DFT results

Compound; Symmetry; Case; Method; Remark; ΔEf [eV]
trigonal Ga3AlN3P; P3m1; neutral vacancy on the Al sublattice (V_Al), vs. pure elements, 32 atoms/cell; PBEsol; -; 1.12
Mn4SSe7; R3; neutral Mn vacancy (next to 6 Se), 24-atom cell, from the pure elements; PET-OMat-S (machine-learned potential); -; 1.62
rhombohedral ordered In0.5Al0.5P0.25As0.75; R3m; neutral P on the Al site (P_Al) (next to 1 As and 3 P), vs. pure elements, 32 atoms/cell; PBE; doubtful: it includes the strain energy of another functional's geometry; 2.46
rhombohedral In5AlN6; R3; neutral vacancy on the In sublattice (V_In) (site 1 of 3), vs. pure elements, 24 atoms/cell; SevenNet-0 (machine-learned potential); -; 5.61
HgSiCSe; -; neutral Si on the Se site (Si_Se) in a sheet, +1.5% in-plane biaxial strain, 36-atom supercell, referenced to the pure elements; PET-OMAD-S (machine-learned potential); -; 0.64
orthorhombic AgAl3; Cmmm; neutral Ag on the Al site (Ag_Al) (next to 4 Ag and 8 Al), 32-site supercell, μ_Ag at the Ag-rich limit; PBE; doubtful: it includes the strain energy of another functional's geometry; -0.05
hexagonal VMoN2; P-6m2; neutral N self-interstitial (N_i), vs. pure elements, 32 atoms/cell; PET-OMAD-S (machine-learned potential); -; 2.71
SnGe; F-43m; neutral Ge vacancy, 32-atom cell, Ge-rich; r²SCAN; doubtful: it includes the strain energy of another functional's geometry; 2.46
monoclinic ordered In0.2Ga0.4Al0.4N; Cm; neutral vacancy on the Al sublattice (V_Al) (site 2 of 2), vs. pure elements, 30 atoms/cell; PBEsol; -; 9.23
Ga4Al2As5Sb; P3m1; neutral As-on-Ga antisite (site 4 of 4), 36-atom cell, from the pure elements; LDA; doubtful: it includes the strain energy of another functional's geometry; 1.66
rhombohedral InAlSe3; R3c; neutral vacancy on the Al sublattice (V_Al), vs. pure elements, 30 atoms/cell; PBE; doubtful; 3.90
SiSn; P1; neutral Sn vacancy (site 1 of 6), 24-atom cell, Si-rich; PBEsol; doubtful; 1.55
NbW2MoSe8; P-6m2; neutral Mo-on-W antisite, 36-atom cell, from the pure elements; rev-vdW-DF2; -; -0.41
ScBi2FeO6; R3; neutral Bi vacancy (site 2 of 2), 30-atom cell, from the pure elements; PBE; -; 3.65
rhombohedral B2SbAs; R3m; neutral vacancy on the B sublattice (V_B) (next to 3 As and 1 Sb), vs. pure elements, 32 atoms/cell; LAK; doubtful: it includes the strain energy of another functional's geometry; 1.89
TaMoSe4; -; neutral vacancy on the Mo sublattice (V_Mo) in a sheet, vs. pure elements, 36 atoms/cell; PBE; -; 4.29